{"compound": "Ra2ScAmO6", "space_group": "Fm-3m", "method": "r2SCAN", "zz component of the Ra electric-field-gradient tensor in its principal axis system [×10²¹ V/m²]": 0.011, "electric field gradient asymmetry η at the radium nucleus": 0.00, "zz component of the Sc electric-field-gradient tensor in its principal axis system [×10²¹ V/m²]": 0.007, "electric field gradient asymmetry η at the scandium nucleus": 0.00, "Sc quadrupolar coupling constant CQ (absolute value) [MHz]": 0.037, "highest Sc NQR frequency [MHz]": 0.008}
{"compound": "BaZn6Al2", "space_group": "P4/mmm, no. 123", "method": "r2SCAN", "zz component of the Ba electric-field-gradient tensor in its principal axis system [×10²¹ V/m²]": 1.28, "electric field gradient asymmetry η at the barium nucleus": 0.00, "Ba quadrupolar coupling constant CQ (absolute value) [MHz]": 7.32, "highest Ba NQR frequency [MHz]": 3.66, "zz component of the Al electric-field-gradient tensor in its principal axis system [×10²¹ V/m²]": 0.14, "electric field gradient asymmetry η at the aluminum nucleus": 0.00}
{"compound": "GdSbO2Br2", "space_group": "P4mm, no. 99", "method": "r2SCAN+rVV10", "zz component of the Gd electric-field-gradient tensor in its principal axis system [×10²¹ V/m²]": 9.57, "electric field gradient asymmetry η at the gadolinium nucleus": 0.00, "Gd quadrupolar coupling constant CQ (absolute value) [MHz]": 294, "highest Gd NQR frequency [MHz]": 147, "zz component of the Sb electric-field-gradient tensor in its principal axis system [×10²¹ V/m²]": -9.83, "electric field gradient asymmetry η at the antimony nucleus": 0.00}
{"compound": "Ba6Au5As", "space_group": "Immm, no. 71", "method": "r2SCAN", "zz component of the As electric-field-gradient tensor in its principal axis system [×10²¹ V/m²]": -0.72, "electric field gradient asymmetry η at the arsenic nucleus": 0.20, "As quadrupolar coupling constant CQ (absolute value) [MHz]": 5.38, "highest As NQR frequency [MHz]": 2.71}
{"compound": "Ti3Rh4In", "space_group": "R-3m, no. 166", "method": "r2SCAN", "zz component of the In electric-field-gradient tensor in its principal axis system [×10²¹ V/m²]": -4.78, "electric field gradient asymmetry η at the indium nucleus": 0.00, "In quadrupolar coupling constant CQ (absolute value) [MHz]": 89.3, "highest In NQR frequency [MHz]": 14.9}
{"compound": "ScZrPt2Sn2", "space_group": "R3m, no. 160", "method": "r2SCAN", "zz component of the Sc electric-field-gradient tensor in its principal axis system [×10²¹ V/m²]": -0.58, "electric field gradient asymmetry η at the scandium nucleus": 0.00, "Sc quadrupolar coupling constant CQ (absolute value) [MHz]": 3.06, "highest Sc NQR frequency [MHz]": 0.656, "zz component of the Zr electric-field-gradient tensor in its principal axis system [×10²¹ V/m²]": 0.89, "electric field gradient asymmetry η at the zirconium nucleus": 0.00}
{"compound": "FeCo3", "space_group": "Immm, no. 71", "method": "r2SCAN", "zz component of the Fe electric-field-gradient tensor in its principal axis system [×10²¹ V/m²]": -1.06, "electric field gradient asymmetry η at the iron nucleus": 0.57}
{"compound": "Cs3KRu2O8", "space_group": "P-3m1, no. 164", "method": "r2SCAN", "zz component of the K electric-field-gradient tensor in its principal axis system [×10²¹ V/m²]": -1.30, "electric field gradient asymmetry η at the potassium nucleus": 0.01, "K quadrupolar coupling constant CQ (absolute value) [MHz]": 1.89, "highest K NQR frequency [MHz]": 0.946, "zz component of the Ru electric-field-gradient tensor in its principal axis system [×10²¹ V/m²]": 1.22, "electric field gradient asymmetry η at the ruthenium nucleus": 0.02}
{"compound": "Nb6RhC4", "space_group": "Cmcm, no. 63", "method": "r2SCAN", "zz component of the Rh electric-field-gradient tensor in its principal axis system [×10²¹ V/m²]": 9.95, "electric field gradient asymmetry η at the rhodium nucleus": 0.78}
{"compound": "CsSrMn2Cl8", "space_group": "P-3", "method": "r2SCAN+U+rVV10", "zz component of the Cs electric-field-gradient tensor in its principal axis system [×10²¹ V/m²]": 0.94, "electric field gradient asymmetry η at the cesium nucleus": 0.00, "Cs quadrupolar coupling constant CQ (absolute value) [MHz]": 0.078, "highest Cs NQR frequency [MHz]": 0.017, "zz component of the Sr electric-field-gradient tensor in its principal axis system [×10²¹ V/m²]": -2.38, "electric field gradient asymmetry η at the strontium nucleus": 0.00}
{"compound": "FrGdZnTe3", "space_group": "Cmcm, no. 63", "method": "r2SCAN+rVV10", "zz component of the Zn electric-field-gradient tensor in its principal axis system [×10²¹ V/m²]": -2.82, "electric field gradient asymmetry η at the zinc nucleus": 0.44, "Zn quadrupolar coupling constant CQ (absolute value) [MHz]": 8.33, "highest Zn NQR frequency [MHz]": 2.41}
{"compound": "CaCdUF8", "space_group": "I-4m2, no. 119", "method": "r2SCAN+U", "zz component of the Ca electric-field-gradient tensor in its principal axis system [×10²¹ V/m²]": -1.26, "electric field gradient asymmetry η at the calcium nucleus": 0.00, "Ca quadrupolar coupling constant CQ (absolute value) [MHz]": 1.24, "highest Ca NQR frequency [MHz]": 0.266, "zz component of the Cd electric-field-gradient tensor in its principal axis system [×10²¹ V/m²]": 1.90, "electric field gradient asymmetry η at the cadmium nucleus": 0.00}
{"compound": "InVF6", "space_group": "Fm-3m", "method": "r2SCAN+U", "zz component of the In electric-field-gradient tensor in its principal axis system [×10²¹ V/m²]": 0.177, "electric field gradient asymmetry η at the indium nucleus": 0.00, "In quadrupolar coupling constant CQ (absolute value) [MHz]": 3.30, "highest In NQR frequency [MHz]": 0.551, "zz component of the V electric-field-gradient tensor in its principal axis system [×10²¹ V/m²]": 8.16, "electric field gradient asymmetry η at the vanadium nucleus": 0.00}
{"compound": "Ag3Zn3In", "space_group": "P63/m, no. 176", "method": "r2SCAN", "zz component of the Ag electric-field-gradient tensor in its principal axis system [×10²¹ V/m²]": -1.68, "electric field gradient asymmetry η at the silver nucleus": 0.44, "zz component of the Zn electric-field-gradient tensor in its principal axis system [×10²¹ V/m²]": -1.50, "electric field gradient asymmetry η at the zinc nucleus": 0.00, "Zn quadrupolar coupling constant CQ (absolute value) [MHz]": 4.41, "highest Zn NQR frequency [MHz]": 1.32}
{"compound": "antiperovskite Fe3RhN", "method": "r2SCAN", "zz component of the Fe electric-field-gradient tensor in its principal axis system [×10²¹ V/m²]": -4.64, "electric field gradient asymmetry η at the iron nucleus": 0.00, "zz component of the Rh electric-field-gradient tensor in its principal axis system [×10²¹ V/m²]": 0.00, "zz component of the N electric-field-gradient tensor in its principal axis system [×10²¹ V/m²]": 0.00}
{"compound": "NaCdSe", "space_group": "P-1", "method": "r2SCAN+rVV10", "zz component of the Se electric-field-gradient tensor in its principal axis system [×10²¹ V/m²]": 5.50, "electric field gradient asymmetry η at the selenium nucleus": 0.57}
{"compound": "CrPd6Bi", "space_group": "P4/mmm", "method": "r2SCAN", "zz component of the Cr electric-field-gradient tensor in its principal axis system [×10²¹ V/m²]": -0.47, "electric field gradient asymmetry η at the chromium nucleus": 0.00, "Cr quadrupolar coupling constant CQ (absolute value) [MHz]": 1.71, "highest Cr NQR frequency [MHz]": 0.853, "zz component of the Bi electric-field-gradient tensor in its principal axis system [×10²¹ V/m²]": 2.62, "electric field gradient asymmetry η at the bismuth nucleus": 0.00}
{"compound": "LaPd2Zn2", "space_group": "I4/mmm, no. 139", "method": "r2SCAN", "zz component of the La electric-field-gradient tensor in its principal axis system [×10²¹ V/m²]": 7.38, "electric field gradient asymmetry η at the lanthanum nucleus": 0.00, "La quadrupolar coupling constant CQ (absolute value) [MHz]": 36.8, "highest La NQR frequency [MHz]": 7.88, "zz component of the Pd electric-field-gradient tensor in its principal axis system [×10²¹ V/m²]": -6.91, "electric field gradient asymmetry η at the palladium nucleus": 0.00}
{"compound": "BaScBSe4", "space_group": "P21/m, no. 11", "method": "r2SCAN", "zz component of the Ba electric-field-gradient tensor in its principal axis system [×10²¹ V/m²]": 6.29, "electric field gradient asymmetry η at the barium nucleus": 0.46, "Ba quadrupolar coupling constant CQ (absolute value) [MHz]": 35.9, "highest Ba NQR frequency [MHz]": 18.6, "zz component of the Sc electric-field-gradient tensor in its principal axis system [×10²¹ V/m²]": -3.03, "electric field gradient asymmetry η at the scandium nucleus": 0.87}
{"compound": "CaRuIrB2", "space_group": "I-4m2, no. 119", "method": "r2SCAN", "zz component of the Ca electric-field-gradient tensor in its principal axis system [×10²¹ V/m²]": -4.04, "electric field gradient asymmetry η at the calcium nucleus": 0.00, "Ca quadrupolar coupling constant CQ (absolute value) [MHz]": 3.98, "highest Ca NQR frequency [MHz]": 0.854, "zz component of the Ru electric-field-gradient tensor in its principal axis system [×10²¹ V/m²]": 13.6, "electric field gradient asymmetry η at the ruthenium nucleus": 0.00}
{"compound": "AgIn5Te8", "space_group": "C2", "method": "r2SCAN+rVV10", "zz component of the Ag electric-field-gradient tensor in its principal axis system [×10²¹ V/m²]": 1.18, "electric field gradient asymmetry η at the silver nucleus": 0.12}
{"compound": "MgRh3(SO4)6", "space_group": "R3, no. 146", "method": "r2SCAN", "zz component of the Mg electric-field-gradient tensor in its principal axis system [×10²¹ V/m²]": -0.46, "electric field gradient asymmetry η at the magnesium nucleus": 0.00, "Mg quadrupolar coupling constant CQ (absolute value) [MHz]": 2.20, "highest Mg NQR frequency [MHz]": 0.660}
{"compound": "Sc2TaRu3", "space_group": "P4/mmm, no. 123", "method": "r2SCAN", "zz component of the Sc electric-field-gradient tensor in its principal axis system [×10²¹ V/m²]": 0.01, "zz component of the Ta electric-field-gradient tensor in its principal axis system [×10²¹ V/m²]": 1.35, "electric field gradient asymmetry η at the tantalum nucleus": 0.00, "Ta quadrupolar coupling constant CQ (absolute value) [MHz]": 103, "highest Ta NQR frequency [MHz]": 22.1}
{"compound": "YAlH6", "space_group": "R-3m", "method": "r2SCAN", "zz component of the Y electric-field-gradient tensor in its principal axis system [×10²¹ V/m²]": -0.70, "electric field gradient asymmetry η at the yttrium nucleus": 0.00, "zz component of the Al electric-field-gradient tensor in its principal axis system [×10²¹ V/m²]": -1.80, "electric field gradient asymmetry η at the aluminum nucleus": 0.00, "Al quadrupolar coupling constant CQ (absolute value) [MHz]": 6.40, "highest Al NQR frequency [MHz]": 1.92}
{"compound": "LiAgF5", "space_group": "I-4", "method": "r2SCAN", "zz component of the Li electric-field-gradient tensor in its principal axis system [×10²¹ V/m²]": 0.04, "zz component of the Ag electric-field-gradient tensor in its principal axis system [×10²¹ V/m²]": -10.1, "electric field gradient asymmetry η at the silver nucleus": 0.00}
{"compound": "CsSrNpBr6", "space_group": "P-31c, no. 163", "method": "r2SCAN+U", "zz component of the Cs electric-field-gradient tensor in its principal axis system [×10²¹ V/m²]": -0.92, "electric field gradient asymmetry η at the cesium nucleus": 0.00, "Cs quadrupolar coupling constant CQ (absolute value) [MHz]": 0.076, "highest Cs NQR frequency [MHz]": 0.016, "zz component of the Sr electric-field-gradient tensor in its principal axis system [×10²¹ V/m²]": 1.19, "electric field gradient asymmetry η at the strontium nucleus": 0.00}
{"compound": "Ba2Ir2SnSi", "space_group": "P4mm, no. 99", "method": "r2SCAN+rVV10", "zz component of the Sn electric-field-gradient tensor in its principal axis system [×10²¹ V/m²]": -5.52, "electric field gradient asymmetry η at the tin nucleus": 0.00, "zz component of the Si electric-field-gradient tensor in its principal axis system [×10²¹ V/m²]": 1.25, "electric field gradient asymmetry η at the silicon nucleus": 0.00}
{"compound": "BaMg4Au4", "space_group": "P42/nmc, no. 137", "method": "r2SCAN", "zz component of the Ba electric-field-gradient tensor in its principal axis system [×10²¹ V/m²]": -3.94, "electric field gradient asymmetry η at the barium nucleus": 0.00, "Ba quadrupolar coupling constant CQ (absolute value) [MHz]": 22.5, "highest Ba NQR frequency [MHz]": 11.2, "zz component of the Mg electric-field-gradient tensor in its principal axis system [×10²¹ V/m²]": 0.59, "electric field gradient asymmetry η at the magnesium nucleus": 0.90}
{"compound": "Ta2RhGa3", "space_group": "P63/mmc", "method": "r2SCAN", "zz component of the Ta electric-field-gradient tensor in its principal axis system [×10²¹ V/m²]": -3.75, "electric field gradient asymmetry η at the tantalum nucleus": 0.00, "Ta quadrupolar coupling constant CQ (absolute value) [MHz]": 287, "highest Ta NQR frequency [MHz]": 61.6, "zz component of the Rh electric-field-gradient tensor in its principal axis system [×10²¹ V/m²]": 1.78, "electric field gradient asymmetry η at the rhodium nucleus": 0.00}
{"compound": "Ca2InGaF8", "space_group": "P2/m, no. 10", "method": "r2SCAN", "zz component of the Ca electric-field-gradient tensor in its principal axis system [×10²¹ V/m²]": 3.12, "electric field gradient asymmetry η at the calcium nucleus": 0.41, "Ca quadrupolar coupling constant CQ (absolute value) [MHz]": 3.08, "highest Ca NQR frequency [MHz]": 0.649, "zz component of the In electric-field-gradient tensor in its principal axis system [×10²¹ V/m²]": -8.58, "electric field gradient asymmetry η at the indium nucleus": 0.63}
{"compound": "Cs2Na2ZrTe4", "space_group": "C222, no. 21", "method": "r2SCAN+rVV10", "zz component of the Cs electric-field-gradient tensor in its principal axis system [×10²¹ V/m²]": 4.31, "electric field gradient asymmetry η at the cesium nucleus": 0.66, "Cs quadrupolar coupling constant CQ (absolute value) [MHz]": 0.358, "highest Cs NQR frequency [MHz]": 0.073, "zz component of the Zr electric-field-gradient tensor in its principal axis system [×10²¹ V/m²]": -1.79, "electric field gradient asymmetry η at the zirconium nucleus": 0.00}
{"compound": "CsUO2(SeO3)Cl", "space_group": "P21/c, no. 14", "method": "r2SCAN", "zz component of the Se electric-field-gradient tensor in its principal axis system [×10²¹ V/m²]": -35.4, "electric field gradient asymmetry η at the selenium nucleus": 0.21, "zz component of the Cl electric-field-gradient tensor in its principal axis system [×10²¹ V/m²]": 4.20, "electric field gradient asymmetry η at the chlorine nucleus": 0.66, "Cl quadrupolar coupling constant CQ (absolute value) [MHz]": 8.30, "highest Cl NQR frequency [MHz]": 4.45}